| crystal | space group | system | method | remark | result | expt. |
|---|---|---|---|---|---|---|
| CdLiRbS₂ | C2/m, monoclinic | - | TM | - | calculated widest gap near the Fermi level 1.970 eV; calculated gap between filled and empty levels 1.970 eV | - |
| La3CuGeS7 | P63 | Zn substituting for Cu, 1 in 4 | DFT-HSE06 | - | calculated widest gap near the Fermi level 2.684 eV; calculated gap between filled and empty levels 0.000 eV | undoped La3CuGeS7 (hexagonal, P63): band gap 2.57 eV (approximate) |
| Ti₃Si₅C₈ | R3m, rhombohedral | germanium atom occupying a silicon lattice site (Ge_Si) (site 1 of 5), 5% Ge | DFT-HSE06 | - | calculated widest gap near the Fermi level 1.591 eV; calculated gap between filled and empty levels 1.591 eV | - |
| GaIn₃P₃As | Amm2, orthorhombic | titanium atom occupying a gallium lattice site (Ti_Ga), 1 in 4 | DD-r²SCANH | doubtful | calculated widest gap near the Fermi level 1.253 eV | - |